Simulation summary

1. Cd-substituted cubic BN (F-43m) ([Cd] = 1.3×10²¹ cm⁻³, 1.56% of B sites), neutral dopants on a regular lattice, r2SCAN cell of the dopant-free crystal, SOC off: DFT-r2SCAN (remark: not checked against measurements; the valence band edge is ill-defined) computed E − E_VBM of the second-lowest minority-spin impurity band in the gap, band average 0.75 eV, computed band bottom of the second-lowest minority spin impurity band in the band gap above the valence band maximum 0.66 eV, computed top edge of the second-lowest spin-minority impurity band in the band gap relative to the valence band maximum 0.85 eV, filling fraction of the second-lowest in-gap impurity band in the minority-spin channel 51 %, on-site Cd weight of the second-lowest spin-minority impurity band within the band gap 20 %, contribution of the neighbors of Cd to the second-lowest minority-spin impurity band in the gap 42 %
2. 3.0×10²¹ cm⁻³ Cd-doped SiC (polytype 4H, P63mc, Si-site dopant fraction 6.25%), neutral dopant in a periodic supercell, hexagonal site with 4 C neighbors, undoped r2SCAN lattice parameters, 3m site symmetry, without SOC: TASK on r²SCAN geometries (remark: not checked against measurements; another form is close in energy, and other methods may prefer it; the valence band edge is ill-defined) computed E − E_VBM of the second-lowest minority-spin impurity band in the gap, band average 0.86 eV, computed band bottom of the second-lowest minority spin impurity band in the band gap above the valence band maximum 0.27 eV, computed top edge of the second-lowest spin-minority impurity band in the band gap relative to the valence band maximum 1.21 eV, filling fraction of the second-lowest in-gap impurity band in the minority-spin channel 5 %, on-site Cd weight of the second-lowest spin-minority impurity band within the band gap 22 %, contribution of the neighbors of Cd to the second-lowest minority-spin impurity band in the gap 57 %